Calculated properties

Task: estimate the revPBE result for MnFe6Co (P4/mmm) (P4/mmm order with 100% unlike pairs) (remark: doubtful: it includes the strain energy of another functional's geometry).
Answer: energy measured from that of the P4/mmm ordering with an unlike-pair fraction of 0% 8.217 meV per atom